We ran LDA on TiWMoCo [#44] and found that its density of electronic states g(E) within roughly 0.2 eV on either side of the Fermi level is 1.211 states/eV per atom, its ⟨v_F⟩ is 2.873 10⁵ m/s and its max. atomic spin moment m_s is 0.000 μ_B.